Calculated properties

Crystal	Space group	System	Theory	Remark	Result
cubic Rh	Fm-3m	random distribution of Mo on the Rh sublattice, N_defects/N_sites = 12.0/100	r2SCAN on PBEsol geometries	-	rough share of the projected density of states at the Fermi level (on Rh) 91 %; rough share of the projected density of states at the Fermi level (on Mo) 9 %
cubic NiAl	Pm-3m	random distribution of P on the Al sublattice, c = 2.8/100 per lattice site, or 6% relative to Al sites only	r2SCAN on PBEsol geometries	-	rough share of the projected density of states at the Fermi level (on Ni) 90 %; rough share of the projected density of states at the Fermi level (on Al) 8 %; rough share of the projected density of states at the Fermi level (on P) 1 %
amorphous Ru45Si30N25 (a-Ru45Si30N25)	-	generated by melt quenching	r2SCAN on PBEsol geometries	its elements have begun to separate, so it may depend on the cell's size; not fully relaxed; a learned potential made the glass	rough share of the projected density of states at the Fermi level (on Ru) 93 %; rough share of the projected density of states at the Fermi level (on Si) 3 %; rough share of the projected density of states at the Fermi level (on N) 5 %
Cu	Fm-3m	randomly placed W atoms on Cu sites, 2.9 per 100 lattice sites	r2SCAN on PBEsol geometries	-	rough share of the projected density of states at the Fermi level (on Cu) 85 %; rough share of the projected density of states at the Fermi level (on W) 15 %